DFT results

According to DD-PBE0 on HSE06 geometries, the Zn(Al)-Zn(Al) complex in alpha-Al2O3 (R-3c, #167) (charge +1, spin 3/2, about C1 symmetry, nucleus: Zn with 6 O at 1.92 to 2.14 Å, part of the defect, 2.05 Å from the atom with the most spin) (remark: the ground state is unsure) has a zinc-67 nuclear quadrupole coupling constant (NQCC) of 17.8 MHz and a Voronoi spin population of the atom of 0.132 electrons.

According to DD-PBE0 on HSE06 geometries, a Pb(Zn) center in wurtzite ZnO (P63mc, #186) (charge +1, spin 1/2, about C3v symmetry, nucleus: Zn with 4 O at 1.97 to 1.98 Å, 5.24 Å from the atom with the most spin) has a zinc-67 nuclear quadrupole coupling constant (NQCC) of 1.90 MHz and a Voronoi spin population of the atom of 0.001 electrons.

At the PBEsol on HSE06 geometries level, the Cd(Ga)-Zn(Ga) complex in wurtzite GaN (P63mc, #186) (charge 0, spin 1, about C1 symmetry, nucleus: Zn with 4 N at 2.00 to 2.02 Å, part of the defect, 2.02 Å from the atom with the most spin) shows a zinc-67 nuclear quadrupole coupling constant (NQCC) of 16.1 MHz and a Voronoi spin population of the atom of 0.050 electrons.

At the DD-PBE0 on HSE06 geometries level, Hf on Al's site next to Zn on Al's site in wurtzite AlN (P63mc) (charge +1, spin 1/2, about Cs symmetry, nucleus: Zn with 4 N at 1.96 to 2.19 Å, part of the defect, 2.19 Å from the atom with the most spin) shows a zinc-67 nuclear quadrupole coupling constant (NQCC) of 49.1 MHz and a Voronoi spin population of the atom of 0.051 electrons.

At the PBEsol on HSE06 geometries level, Zn on Y's site in cubic Y2O3 (Ia-3) (charge +1, spin 1, on the Y site with 6 O at a mean 2.28 Å, about C2 symmetry, nucleus: Zn with 4 O at 2.00 to 2.17 Å, part of the defect, 2.8 Å from the atom with the most spin) (remark: a lower, rearranged state exists) shows a zinc-67 nuclear quadrupole coupling constant (NQCC) of -9.39 MHz and a Voronoi spin population of the atom of 0.009 electrons.

At the PBEsol on HSE06 geometries level, a zinc-on-boron substitution in cubic boron nitride (charge 0, spin 1/2, about C3v symmetry, nucleus: Zn with 4 N at 1.80 to 1.86 Å, part of the defect, 1.86 Å from the atom with the most spin) shows a zinc-67 nuclear quadrupole coupling constant (NQCC) of 44.5 MHz and a Voronoi spin population of the atom of 0.083 electrons.

According to DD-PBE0 on HSE06 geometries, a Zn(La) center in hexagonal La2O3 (charge 0, spin 1/2, about Cs symmetry, nucleus: Zn with 4 O at 2.00 to 2.11 Å, part of the defect, 3.33 Å from the atom with the most spin) (remark: a lower, rearranged state exists) has a zinc-67 nuclear quadrupole coupling constant (NQCC) of 24.0 MHz and a Voronoi spin population of the atom of -0.003 electrons.

According to r2SCAN on HSE06 geometries, a Zn(Si) center in zinc-blende Si0.5Ge0.5 (an ordered alloy, charge 0, spin 1, about C3v symmetry, nucleus: Zn with 4 Ge at 2.37 to 2.46 Å, part of the defect, 2.46 Å from the atom with the most spin) (remark: probably depends on the cell's size; rough, as it's sensitive to the k-mesh) has a zinc-67 nuclear quadrupole coupling constant (NQCC) of -17.9 MHz.

According to DFT-HSE06, W on In's site next to Zn on Ga's site in InGaZnO4 (P2/m) (Ga and Zn ordered in rows, charge +1, spin 1/2, on the In site with 6 O at a mean 2.19 Å, about C1 symmetry, nucleus: Zn with 5 O at 1.96 to 2.25 Å, part of the defect, 3.68 Å from the atom with the most spin) has a zinc-67 nuclear quadrupole coupling constant (NQCC) of 20.0 MHz, an asymmetry of the EFG tensor of 0.13 and a Voronoi spin population of the atom of 0.000 electrons.